1. SiH3N(CH3)2 adsorbed on Ru/Si-terminated CsCl-type RuSi(110) precovered with 3.1 PF3 per nm², supercell area of 0.97 nm²: rev-vdW-DF2 shortest adsorbate-to-substrate Si–Ru bond distance 2.41 Å, shortest adsorbate-to-substrate H–Ru bond distance 1.68 Å, longest C-N bond length in the adsorbate 1.47 Å, N–Si bond distance in the adsorbate 1.74 Å, longest Si-H bond length in the adsorbate 1.81 Å
2. m-hafnium(IV) oxide, zirconium substitutional on hafnium complexed with an interstitial nitrogen atom, charge +1, atom: O with 1 N at 1.46 Å, 2 Hf at 2.13 to 2.36 Å and 1 Zr at 2.23 Å, 1.5 Å from the defect: PBEsol ΔSCF on r2SCAN geometries (remark: such values missed their lab check) O 1s core-level shift relative to the same site in the perfect crystal 2.36 eV, ΔEB(O 1s) relative to the perfect-crystal O site average 2.12 eV
3. β-ZrF4(100) with one additional formula unit of ZrF4, ligand transfer F* + SiCl4 → Cl* + SiFCl3, which hands Cl to the added Zr atom (originally bonded to 6 F; already with 1 Cl in place of as many F), 1.54 nm² supercell: transition-state theory on rev-vdW-DF2//r2SCAN+rVV10 (remark: r2SCAN+rVV10 missed its lab check on barriers) log10 of the gas-surface reaction rate per open site in s⁻¹ at 1 Torr and 150 °C, gas phase as the initial state -4.3, log10 of the gas-surface reaction rate per open site in s⁻¹ at 1 Torr and 250 °C, gas phase as the initial state -3.5, log10 of the gas-surface reaction rate per open site in s⁻¹ at 1 Torr and 350 °C, gas phase as the initial state -2.9, log10 of the rate coefficient in s⁻¹ for crossing the activation barrier from the adsorbed state, 150 °C 3.2, log10 of the rate coefficient in s⁻¹ for crossing the activation barrier from the adsorbed state, 250 °C 4.8, log10 of the rate coefficient in s⁻¹ for crossing the activation barrier from the adsorbed state, 350 °C 5.8
4. zinc-blende CdS (F-43m), Gd on Cd's site, in the growth that favours it most, with chemical potentials relative to the elements of -3.53 eV for Gd and 0 eV for Cd: r2SCAN with HSE06 band edges + a hydrogenic model with r2SCAN's band mass (remark: the guest's 4f shell is frozen; not checked against measurements) ΔEf(q = 0) with the Fermi energy at the VBM 1.19 eV
5. (010) surface of θ (C2/m) Al2O3, Δμ_H2O = -1.5 eV (vs. the gas-phase H2O molecule, 0 K), most stable termination identified: r2SCAN+rVV10 (remark: this method missed its lab check) γ_surf 1.75 J/m^2
6. wurtzite ZnO (P63mc), Cr on Zn's site, charge +1, spin 3/2, about Cs symmetry, nucleus: Zn with 4 O at 1.95 to 2.03 Å, 3.29 Å from the atom with the most spin, mean of 2 alike: DD-PBE0 on HSE06 geometries (remark: the isotropic part lacks core polarization) ⁶⁷Zn isotropic hyperfine interaction A_iso 2.59 MHz, ⁶⁷Zn anisotropic hyperfine constant b (A∥ = a + 2b) 0.20 MHz
7. Hf(NH2)CpCl2 adsorbed on Hf/N-terminated HfN(100): rev-vdW-DF2 shortest adsorbate-to-substrate Hf–N bond distance 2.28 Å, shortest Hf-Hf bond length at the adsorbate/surface interface 3.08 Å, shortest adsorbate-to-substrate C–Hf bond distance 2.82 Å, shortest adsorbate-to-substrate Cl–Hf bond distance 2.56 Å, shortest adsorbate-to-substrate N–Hf bond distance 2.24 Å, longest Hf-C bond length in the adsorbate 2.55 Å
8. bare hexagonal La2O3(0001), Cl atom (bonded to 3 La of the surface) of reacted Si2Cl6 (split into Cl4Si2 (on La and O) and 2 × Cl (on La)), coverage 0.83 per nm²: r2SCAN ΔSCF on r2SCAN+rVV10 geometries (remark: not checked against measurements; other products may be lower) initial-state contribution to the Cl 2p3/2 core-level shift relative to Cl bonded to Si in gas-phase Si2Cl6 -2.60 eV